DFT results

RPBE ΔSCF on r²SCAN+rVV10 geometries run on uncovered (111) face of copper, surface Cu atom (bonded to H and 9 Cu; level with the adsorbate-free surface's top heavy atom; one of 2 alike) beside the adsorbed product of the step NH2* → NH* + H* (earlier: NH2 is adsorbed alone), at a coverage of 1.14/nm² (remark: the product may have lower forms) finished: E_B(Cu 2p3/2) (E_F = 0, calibrated to one experimental line) = 932.72 eV, Cu 2p3/2 CLS relative to the substrate component = -0.09 eV